Computed values

HSE06 hybrid DFT gives Au$_{\mathrm{i}}$ in alpha-quartz SiO$_2$ (P3$_2$21) (charge 0, spin 1/2, about C1 symmetry, nucleus: O with 2 Si at 1.62 to 1.70 Å, 2.58 Å from the atom with the most spin) (remark: this charge is never the stable one) a p-projected spin magnetization within the atom's PAW sphere of 0.119 electrons.